Simulation summary

zeta′-Au<sub>5</sub>Sn by DFT-PBEsol -> near-Fermi-level density of states (DOS, window half-width ≈ 0.2 eV) 0.266 states/eV per atom
Pb<sub>4</sub>SnSe<sub>5</sub> (#139), biaxially strained by +1% in the (001) plane by RPBE -> strain energy 2.120 meV per atom, avg. in-plane stress (+ = tension) 1.053 GPa